When H$_{6}$Si$_{5}$O$_{7}$ (space group C2) is calculated with GGA-PBE, the volume is 17.7 Å³ per atom.
When Au$_{5}$BrCl$_{4}$ (space group C2/m) is calculated with r2SCAN+D4, the energy of formation is -0.27 eV per atom.
We ran r2SCAN meta-GGA on Ca$_{2}$CoNiSi$_{6}$ (space group P4mm) and found that its net moment is 0.00 μB per atom.
We ran r2SCAN meta-GGA on KMo(CO$_{3}$)$_{2}$ (space group R$\bar{3}$) and found that its density is 3.29 g/cm³, its energy above competing phases is 62 meV/atom and its cohesive energy is 5.56 eV/atom.